## O vacancy decorated with H and F near the interface of amorphous Al2O3 on amorphous InGaZn4O7, 0.2 Å into the amorphous Al2O3 from interface 1
TASK results
remark: one site in one model; a metastable level in HSE06; the same calculation in HSE06 missed its lab check
(+1/0) charge transition level above the VBM of amorphous InGaZn4O7: 0.08 eV

## the gas-phase reaction SiH3OCH3 → SiH3O + CH3
a collision-limit estimate on ωB97M-V//PBE0-D3(BJ) with Lindemann falloff results
remark: not checked against measurements
log10(k_max / s⁻¹) at 300 °C in 100 Pa N2, with k_max an upper bound on the rate constant: -17.4

## the reaction CH3CHO* → CH3CO* + H* on Ru(10-15)
harmonic transition-state theory on RPBE//rev-vdW-DF2 results
log10 k_fwd (s⁻¹) at 200 °C: 13.0
log10 k_fwd (s⁻¹) at 300 °C: 13.1
log10 k_fwd (s⁻¹) at 400 °C: 13.1
base-10 logarithm of the per-site reverse rate constant in s⁻¹ at 300 °C and unit coverages: 10.0
log10 of the reactive sticking probability at 300 °C: 0.0

## gaseous Fe(iPr-amd)⁺, quintet, cation of: (N,N'-diisopropylacetamidinato)iron
ωB97X-D3(BJ) results
Hirshfeld atomic charge of Fe: 0.71 e
Hirshfeld charge on the N,N'-diisopropylacetamidinato ligand: 0.29 e
Hirshfeld spin population on the Fe atom: 3.61
Hirshfeld spin population on the N,N'-diisopropylacetamidinato ligand: 0.39

## Si nitride Si-N scission by HCl (Si(NH2)3-N(SiH3)2 cluster, aqueous phase), 3 further explicit waters, etchant at 1 mol/L, its parts already together, direct path with no adduct
LC-ωPBE-D3(BJ)/SMD//B3LYP-D4 results
remark: this method missed its lab check; probably overstates the barrier, as another protonated group would leave first; ωB97M-V's Si-N barriers are far below those from measured etch rates
largest free energy barrier at 25 °C measured from the reactants or any preceding on- or off-pathway minimum: 168.4 kJ mol⁻¹
log10 of the pseudo-first-order Eyring rate constant per bond in s⁻¹ at 25 °C and 1 mol/L preassociated etchant: -16.7

## ionizing electron–Rh(CO)3(NO) collision producing Rh(CO)2(NO) + CO⁺ + 2e in the gas phase
PBE0-D3(BJ)//ωB97X-D3(BJ) results
remark: not checked against measurements
thermochemical threshold at 0 K: 15.01 eV

## C54 RuAl2
RPBE//rev-vdW-DF2 results
remark: not checked against measurements
Gibbs formation energy at 200 °C, harmonic phonons: -0.655 eV per atom
Gibbs formation energy at 300 °C, harmonic phonons: -0.649 eV per atom
Gibbs formation energy at 400 °C, harmonic phonons: -0.643 eV per atom

## W substituting for one Cu atom at a depth of 3.7 Å in Cu(110)
rev-vdW-DF2 results
remark: this method missed its lab check on pure metals
formation energy of substitutional W on the Cu site (referenced to the elemental solids): 2.06 eV

## amorphous oxide with a metal composition of In:Ga:Zn = 5:1:3, O atom (neighbours Zn at 1.89 Å (which has 3 O), In at 2.18 Å (5 O), In at 2.27 Å (5 O), In at 2.27 Å (5 O); 2.61 Å from the defect) at an O vacancy (charge +2; the missing O was bonded to 2 In and 2 Zn; nearest metals Zn at 2.3 Å, In at 2.6 Å, Zn at 2.8 Å, In at 2.8 Å and Ga at 3.1 Å)
DFT-r2SCAN results
remark: not checked against measurements; a learned potential made the glass; includes a lasting rearrangement of the glass; without the cell's charged background, about 0.2 eV higher per unit of positive charge; with the core hole its sign may differ
initial-state O 1s core-level shift (CLS) from the mean O binding energy in the defect-free film: 1.19 eV
initial-state oxygen 1s core-electron binding energy minus that of the same atom without the defect: 0.71 eV

## gas-phase reaction SnH3(OtBu) → SnH2(OtBu) + H
ωB97M(2)//PBE0-D3(BJ) results
bond-breaking enthalpy at 298 K: 311.2 kJ mol⁻¹

## hydroxylated m-ZrO2(-111) slab with 4.5 bridge-bonded OH per nm² of surface, surface Zr atom (bonded to 6 O, and to O of the adsorbate; 1.7 Å below the adsorbate-free surface's top heavy atom) beside reacted acetic acid (split into C2H3O2 (on Zr) and H (on O)), coverage 0.75 per nm²
r²SCAN+rVV10 results
remark: other products may be lower
shortest Zr–O bond length: 2.09 Å
maximum Zr–O bond length: 2.28 Å
Zr–O bond length to the adsorbate: 2.18 Å

## Ruddlesden-Popper Sr4Ti3O10, (001) film clamped to the lattice of SrVO3, space group Cmce, the ideal Ruddlesden-Popper cell's axes a ≤ b, single domain at 0 K and fixed strain
r²SCAN+rVV10 with PBEsol's Born charges and ε∞ results
remark: this method missed its lab check
average static permittivity ⟨ε_s⟩: 71.1
static relative permittivity along the film normal: 50.3
static relative permittivity along the a axis: 81.4
static dielectric constant along b: 81.4
static permittivity parallel to the c axis: 50.3

## hydrogen-terminated silicon (111) with one Si-H bond per top-layer atom, etch step (*Si)GeCl3 + HCl(g) → *SiH + GeCl4(g) (HCl breaking the last Ge-Si back bond), 1.15 nm² cell
transition-state theory on RPBE//r²SCAN+rVV10 results
remark: r2SCAN+rVV10 missed its lab check on barriers
decadic logarithm of the barrier-crossing frequency per vacant site in s⁻¹ from the gas at 1 Torr and 25 °C: -39.0
decadic logarithm of the barrier-crossing frequency per vacant site in s⁻¹ from the gas at 1 Torr and 250 °C: -21.0
decadic logarithm of the barrier-crossing frequency per vacant site in s⁻¹ from the gas at 1 Torr and 600 °C: -11.2

## low-density amorphous InGaZnO4 (5.53 g/cm³), O atom (bonded to 1 In, 1 Ga and 2 Zn at 1.86 to 2.33 Å), defect-free, quenched sample 2
DFT-r2SCAN results
remark: such values missed their lab check; a learned potential made the glass
¹⁷O NMR quadrupolar coupling parameter C_Q: -3.46 MHz
asymmetry parameter η of the electric field gradient tensor: 0.66

## bare W(110), tetrakis(tert-butoxo)hafnium adsorbed on a full inhibitor layer of pyridine (bound by pyridine → C5H4N* + ½ H2; 4.7 per nm²), 1.48 nm² cell, gas at 10 Pa
transition-state theory on rev-vdW-DF2//r²SCAN+rVV10 results
remark: not checked against measurements; with estimated vibrations
log10 of the equilibrium fractional coverage of the molecular (non-dissociated) precursor state at 250 °C, ignoring its reactions: -10.3

## amorphous oxide of Ga and Zn in the atomic ratio 1:2, O atom (bonded to 1 Ga and 2 Zn at 1.80 to 1.96 Å), defect-free, quenched sample 1
r²SCAN with semicore states results
remark: such values missed their lab check; a learned potential made the glass
¹⁷O NMR quadrupolar coupling parameter C_Q: 4.54 MHz